We ran scalar-relativistic r2SCAN on a neutral Cl atom interacting with a neutral Ga atom in vacuum (lowest-lying state found, central collision (b = 0), energy in the centre-of-mass frame) (remark: not checked against measurements) and found that its distance of closest approach (at 1 eV) is 1.593 Å, its distance of closest approach (at 3 eV) is 1.536 Å, its distance of closest approach (at 10 eV) is 1.403 Å, its distance of closest approach (at 30 eV) is 1.210 Å, its distance of closest approach (at 100 eV) is 0.941 Å and its distance of closest approach (at 300 eV) is 0.710 Å.

We ran scalar-relativistic Hartree-Fock on a neutral Kr atom interacting with a neutral Zr atom in vacuum (lowest-lying state found, central collision (b = 0), energy in the centre-of-mass frame) (remark: not checked against measurements) and found that its distance of closest approach (at 1000 eV) is 0.634 Å and its distance of closest approach (at 3000 eV) is 0.4548 Å.

We ran scalar-relativistic PBE0 on a neutral Fe atom interacting with a neutral Pd atom in vacuum (lowest-lying state found, central collision (b = 0), energy in the centre-of-mass frame) (remark: not checked against measurements) and found that its distance of closest approach (at 1 eV) is 1.760 Å, its distance of closest approach (at 3 eV) is 1.671 Å, its distance of closest approach (at 10 eV) is 1.503 Å, its distance of closest approach (at 30 eV) is 1.287 Å, its distance of closest approach (at 100 eV) is 1.030 Å and its distance of closest approach (at 300 eV) is 0.810 Å.

When a neutral Ne atom interacting with a neutral Mn atom in vacuum (lowest-lying state found, central collision (b = 0), energy in the centre-of-mass frame) is calculated with scalar-relativistic MP2 (remark: not checked against measurements), the distance of closest approach (at 1 eV) is 2.032 Å, the distance of closest approach (at 3 eV) is 1.667 Å, the distance of closest approach (at 10 eV) is 1.363 Å, the distance of closest approach (at 30 eV) is 1.105 Å, the distance of closest approach (at 100 eV) is 0.820 Å and the distance of closest approach (at 300 eV) is 0.587 Å.